Simulation summary

the gas-phase silylation WCl5 + Si2H6 → W(SiH3)Cl4 + SiH3Cl
functional: transition-state theory with Eckart tunneling on ωB97M-V//ωB97X-D3(BJ)
remark: not checked against measurements; strong spin-orbit coupling is left out
log10 of the rate constant in cm³ molecule⁻¹ s⁻¹ (100 °C, high-pressure limit): -31.3
log10 of the rate constant in cm³ molecule⁻¹ s⁻¹ (200 °C, high-pressure limit): -27.8
log10 of the rate constant in cm³ molecule⁻¹ s⁻¹ (300 °C, high-pressure limit): -25.4
log10 of the rate constant in cm³ molecule⁻¹ s⁻¹ (400 °C, high-pressure limit): -23.8

CH3N(CH)NH2(a) → CH3NCH(a) + NH2(a) on the ruthenium (0001) surface
functional: rev-vdW-DF2
remark: this method missed its lab check
activation barrier from the adsorbed reactant: 0.22 eV

ZnO, vacancy–vacancy defect pair (V(O)–V(Zn)), charge +2, spin 1, about Cs symmetry, nucleus: Zn with 4 O at 1.93 to 2.00 Å, 2.0 Å from the atom with the most spin, mean of 2 alike
functional: r2SCAN on HSE06 geometries
quadrupole coupling eQVzz/h of ⁶⁷Zn: 11.7 MHz
net spin on the atom (in its Voronoi cell): 0.012 electrons

Ga+Ta co-substituted Hf0.5Zr0.5O2 with the tetragonal P42/nmc structure (cation-site fractions: 3.12% Ga, 3.12% Ta), zero stress, one Hf15Zr15GaTaO64 special quasirandom structure (SQS)
functional: LDA
remark: the same calculation in r2SCAN+rVV10 missed its lab check
energy relative to the polar Pca21 phase: 24.1 meV per formula unit

gas-phase ligand exchange Ir(C2H4)2Cp + Al(CH3)3 → Ir(C2H4)2(CH3) + Al(CH3)2Cp
functional: ωB97M-V//ωB97X-D3(BJ)
remark: not checked against measurements
reaction enthalpy at 298 K: 155.6 kJ/mol
Gibbs energy of reaction at 100 °C and 1 bar: 147.7 kJ/mol
Gibbs energy of reaction at 200 °C and 1 bar: 145.2 kJ/mol
Gibbs energy of reaction at 300 °C and 1 bar: 142.6 kJ/mol
Gibbs energy of reaction at 400 °C and 1 bar: 139.9 kJ/mol

rutile TiO2 with 1 Ti replaced by Zn and 2 interstitial hydrogen in a supercell of 8 formula units, lowest-energy config. found, zero-stress cell, s.g. Cm, ideal-rutile axes a ≤ b, monodomain, const. strain, 0 K
functional: LDA
remark: the same calculation in r2SCAN+rVV10 missed its lab check; undoped rutile TiO2 comes out much too soft
lowest principal static permittivity: 46.6
middle principal static permittivity: 48.2
highest principal static permittivity: 82.9

bare Rh(111) surface, C atom (in CH3; bonded to 3 H, and to 3 Rh of the surface) of reacted AlMe2(OiPr) (split into C4H10AlO (on Rh) and CH3 (on Rh)), adsorbed at a surface density of 1.01 × 10¹⁴ per cm²
functional: r2SCAN ΔSCF on r2SCAN+rVV10 geometries
remark: its lab check passed, but had no case like this; other products may be lower
core-level C 1s binding energy (from the Fermi level, calibrated to one measured line): 284.08 eV

O vacancy with added 2 H near the interface of orthorhombic Hf0.5Zr0.5O2(100) on amorphous SiO2, depth into orthorhombic Hf0.5Zr0.5O2 from interface 1: 0.7 Å
functional: HISS
remark: one site in one model; the passivant doesn't stay bonded at the defect; its depth differs with its charge; the same calculation in HSE06 missed its lab check
transition level above valence band of orthorhombic Hf0.5Zr0.5O2 (+4/+2): 3.23 eV

H-terminated Si(100)-(2×1) (one H per dimer atom), B atom (in B2H5; bonded to 3 H and B, and to Si of the surface) of the adsorbed product of the step Si-H* + B2H6 → Si-B2H5* + H2, adsorbed at a surface density of 0.85 × 10¹⁴ per cm²
functional: PBEsol ΔSCF on r2SCAN+rVV10 geometries
remark: not checked against measurements; the product may have lower forms; less sure, as electrons probably drifted into a level that the hole pulls down
core-level B 1s binding-energy shift (relative to B bonded to 4 H and B in gaseous B2H6): -2.26 eV

orthorhombic HfO2 [Pca21, orthorhombic], Ta at the Hf position, spin magnetic moments of 1 and 2 μB in charge states 0 and -1, respectively
functional: HSE06
remark: such barriers missed their lab check, and real ones can be far lower
Marcus capture barrier (electron capture at charge 0): 0.00 eV

bare TiN(100), surface N atom (bonded to 5 Ti, and to Si of the adsorbate; 0.1 Å above the adsorbate-free surface's top heavy atom) beside intact adsorbed SiH2Cl2, coverage 0.86 per nm²
functional: PBEsol ΔSCF on r2SCAN+rVV10 geometries
remark: its lab check passed, but had no case like this; at best metastable, as a reacted form is lower
core-level N 1s binding energy (from the Fermi level, calibrated to one measured line): 397.73 eV
core-level N 1s binding-energy shift (relative to the substrate's own line): 0.30 eV

Si monovacancy near the interface between Si3N4 and Si(001), at a depth of 3.8 Å in the Si from interface 1
functional: HSE06
remark: one site in one model; shallow levels aren't counted; the defect moves or rebonds away from this site; includes a wider rearrangement of the stack; the carrier is trapped on other atoms nearby
stable charge with the Fermi level at the VBM of Si: 2 e
stable charge with the Fermi level at the CBM of Si: -2 e

gas-phase negative ion formation via e⁻ + SiOCl → SiO⁻ + Cl
functional: r2SCAN-D4//ωB97X-D3(BJ)
remark: not checked against measurements
thermochemical threshold energy at 0 K: 1.93 eV

(101)-oriented α-cristobalite SiO2 with a single-silanol surface concentration of 4.9 × 10¹⁴ cm⁻², surface O atom (bonded to Si, and to Mo of the adsorbate; 0.4 Å below the adsorbate-free surface's top heavy atom) beside the adsorbed product of the step O-Mo(NtBu)2(NMe2)* → O-Mo(NtBu)(NMe2)(NH)* + Me2C=CH2 (earlier: Mo(NtBu)2(NMe2)2 binds at O-H and loses NMe2 as HNMe2), adsorbed at a surface density of 0.61 × 10¹⁴ per cm²
functional: r2SCAN ΔSCF on r2SCAN+rVV10 geometries
remark: its lab check passed, but had no case like this; the product may have lower forms
core-level O 1s binding energy (from the vacuum level of the adsorbate-free surface, calibrated to one measured line): 536.77 eV
core-level O 1s binding-energy shift (relative to the substrate's own line): -1.20 eV
initial-state part of the O 1s shift (relative to the substrate's own line): -0.28 eV
final-state (screening) part of the O 1s shift (relative to the substrate's own line): -0.92 eV

gas-phase ion-pair formation e⁻ + InHEt2 → InHEt⁺ + C2H5⁻ + e⁻
functional: CCSD(T)//ωB97X-D3(BJ)
remark: not checked against measurements
thermochemical threshold energy at 0 K: 8.87 eV

amorphous In2O3, In atom (neighbours O at 2.03, 2.12, 2.26 and 2.27 Å; H at 1.74 Å; nearest metal In at 3.15 Å; 1.74 Å from the defect) at an O vacancy holding two H (charge 0; as two H on metals; the missing O was bonded to 4 In; nearest metals In at 2.1 Å, In at 2.4 Å, In at 2.7 Å, In at 2.8 Å and In at 3.5 Å)
functional: LAK on r2SCAN geometries
remark: such values missed their lab check, which had only other elements; a learned potential made the glass; includes a lasting rearrangement of the glass
quadrupole coupling C_Q of ¹¹⁵In: -458 MHz
field-gradient asymmetry η: 0.37

surface reaction C2H5_ads → CH3_ads + CH2_ads on C54 TiSi2(111), Si termination
functional: harmonic transition-state theory on RPBE//rev-vdW-DF2
log10 of the forward rate constant in s⁻¹ (200 °C): -7.2
log10 of the forward rate constant in s⁻¹ (300 °C): -3.6
log10 of the forward rate constant in s⁻¹ (400 °C): -1.0
log10 of the backward rate constant in s⁻¹ (300 °C, per site at unit coverages): 0.0

hydroxylated monoclinic ZrO2(-111), with 4.5 bridging OH per nm², surface O atom (bonded to 3 Zr, and to Mo of the adsorbate; 1.1 Å below the adsorbate-free surface's top heavy atom) beside the adsorbed product of the step O-H* + MoO2Cl2 → O-MoO2Cl* + HCl, coverage 0.75 per nm²
functional: HSE06 ΔSCF on r2SCAN+rVV10 geometries
remark: its lab check passed, but had no case like this; the product may have lower forms
core-level O 1s binding energy (from the vacuum level of the adsorbate-free surface, calibrated to one measured line): 534.73 eV
core-level O 1s binding-energy shift (relative to the substrate's own line): 0.10 eV

Si0.5Ge0.5(100)-(2×1) with its dimer atoms each bearing one F, etch step (*Ge)(*Si)SiF2 + H(g) → (*Si)SiHF2 + *Ge• (H• breaking the Si-Ge back bond, from the Si side; once the site has reacted with 1 F2), one Si at the site starts with bonds of 1.59 and 1.59 Å to F, 2.34 Å to another Si and 2.38 Å to Ge, simulation cell of 1.22 nm²
functional: HSE06-D3(BJ)//r2SCAN+rVV10 with a CCSD(T) cluster correction
remark: not checked against measurements; its electronic state is in doubt; one random arrangement of the alloy
reaction energy (from the separated reactants to the product): -1.35 eV

corundum (Al2O3), F–Zn defect pair (F(O)–Zn(Al)), charge state 0
functional: r2SCAN
remark: such values missed their lab check
initial-state O 1s binding-energy shift from the perfect crystal (one atom 3.2 Å from the defect's centre, the lower in value of 2 sorts there): 0.04 eV
initial-state O 1s binding-energy shift from the perfect crystal (one atom 3.2 Å from the defect's centre, the higher in value of 2 sorts there): 0.15 eV
initial-state O 1s binding-energy shift from the perfect crystal (mean over 2 atoms 3.6 Å from the defect's centre): 0.10 eV
initial-state O 1s binding-energy shift from the perfect crystal (one atom 3.8 Å from the defect's centre): 0.12 eV
initial-state O 1s binding-energy shift from the perfect crystal (one atom 4.6 Å from the defect's centre): 0.18 eV
initial-state O 1s binding-energy shift from the perfect crystal (one atom 5.1 Å from the defect's centre): -0.25 eV

dissociation of adsorbed TaBr3 into TaBr2* and Br* on Al-terminated Al3Ta(110)
functional: harmonic transition-state theory on RPBE//rev-vdW-DF2
log10 of the forward rate constant in s⁻¹ (200 °C): 10.0
log10 of the forward rate constant in s⁻¹ (300 °C): 10.4
log10 of the forward rate constant in s⁻¹ (400 °C): 10.8
log10 of the backward rate constant in s⁻¹ (300 °C, per site at unit coverages): 8.0

InAl3P4 [P-43m], Ag on Al's site, an ordered alloy
functional: HSE06
remark: less sure for a partly filled d or f shell; the host's gap may be too narrow
transition level above valence band (+1/0): 0.15 eV
transition level below conduction band (+1/0): 2.25 eV
transition level above valence band (0/-1): 0.77 eV
transition level below conduction band (0/-1): 1.64 eV
transition level above valence band (-1/-2): 1.22 eV
transition level below conduction band (-1/-2): 1.18 eV

oxygen vacancy in amorphous gallium–zinc oxide (Ga:Zn atomic ratio 1:2), 156-atom model no. 4
functional: HISS + transition-state theory with r2SCAN prefactors
remark: a learned potential made the glass; not checked against measurements; the highest saddle's energy is only estimated
log10 of the defect's diffusivity in cm²/s (at 100 °C, Fermi level at the conduction band minimum, with trapping at charge 0): -37.2
log10 of the defect's diffusivity in cm²/s (at 200 °C, Fermi level at the conduction band minimum, with trapping at charge 0): -29.3
log10 of the defect's diffusivity in cm²/s (at 300 °C, Fermi level at the conduction band minimum, with trapping at charge 0): -24.2
log10 of the defect's diffusivity in cm²/s (at 400 °C, Fermi level at the conduction band minimum, with trapping at charge 0): -20.6

clean copper (100) surface, ordered monolayer of the thiol C2H6S (R-SH → RS* + ½ H2, R = ethyl)
functional: BEEF-vdW on rev-vdW-DF2 geometries
remark: this kind of calculation missed its lab check; without the metal adatoms that real thiolates bind
packing density with the lowest energy per molecule (out of 3.94, 4.51 and 5.26): 4.51 molecules/nm²

the gas-phase dissociative ionization e⁻ + SnF3Cl → SnF3⁺ + Cl + 2 e⁻
functional: PBE0-D3(BJ)//ωB97X-D3(BJ)
remark: not checked against measurements
thermochemical threshold energy at 0 K: 13.65 eV

wurtzite AlN with Y on 16.7% of the cation sites, (0001) film at 0% biaxial strain, one quasi-random Al40Y8N48 cell, uniform polarization reversal through the layered hexagonal structure
functional: PBEsol
remark: the same calculation in r2SCAN+rVV10 missed its lab check; real films switch at far lower fields
intrinsic coercive field from the path's steepest slope (forward): 30.2 MV/cm
intrinsic coercive field from the path's steepest slope (backward): 29.8 MV/cm

MoF6(ads) on Si-terminated MoSi2(112), tetragonal phase
functional: rev-vdW-DF2
remark: this method missed its lab check on binding energies
harmonic free energy of adsorption at 10 Pa (200 °C): -1.36 eV
harmonic free energy of adsorption at 10 Pa (300 °C): -1.14 eV
harmonic free energy of adsorption at 10 Pa (400 °C): -0.92 eV

BBB adsorbed on Al-terminated θ-CuAl2(001)
functional: RPBE//rev-vdW-DF2
remark: the same calculation in rev-vdW-DF2 missed its lab check
formation energy (against BH3(g) and H2(g)): -1.06 eV

a C dangling bond (backed by three Si, a C adatom over a second-layer C) with N in place of the C near the interface of SiO2 on the polar faces of 4H-SiC, 0.4 Å into the amorphous SiO2 from interface 1, the Si face, (0001), of 4H-SiC against SiO2
functional: TASK
remark: one site in one model; one charge is only metastable; includes a wider rearrangement of the stack; the same calculation in HSE06 missed its lab check
transition level above valence band of 4H-SiC (-1/-2): 3.05 eV

a-InGaZnO4 obtained at a quenching rate of 3 K ps⁻¹, Ga atom (bonded to 4 O at 1.83 to 1.87 Å), quenched structure 4, no defects
functional: r2SCAN
remark: such values missed their lab check; a learned potential made the glass
quadrupole coupling C_Q of ⁷¹Ga: 7.9 MHz
field-gradient asymmetry η: 0.47

amorphous In-Ga-Zn-O (In:Ga:Zn = 1:3:2), Ga atom (neighbours O at 1.80, 1.80 and 1.81 Å; nearest metal Zn at 2.99 Å; 1.82 Å from the defect) at an O vacancy (charge +1; the missing O was bonded to 2 In, 1 Ga and 1 Zn; nearest metals In at 1.7 Å, Ga at 1.8 Å, Zn at 2.6 Å, In at 2.6 Å and Ga at 3.7 Å)
functional: r2SCAN
remark: a learned potential made the glass; this form is never the stable one in HSE06
net s spin on the atom (in its PAW sphere): 0.012 electrons
net p spin on the atom (in its PAW sphere): 0.037 electrons
net d spin on the atom (in its PAW sphere): 0.015 electrons

Ca/Ta co-doped rocksalt GaN with 33.3% Ca and 16.7% Ta on the cation sites, zero stress, one Ga24Ca16Ta8N48 special quasirandom structure (SQS)
functional: HSE06 on r2SCAN+rVV10 geometries
remark: not checked against measurements
highest filled level relative to the wurtzite phase's (aligned at the anions): -0.55 eV
lowest empty level relative to the wurtzite phase's (aligned at the anions): 0.01 eV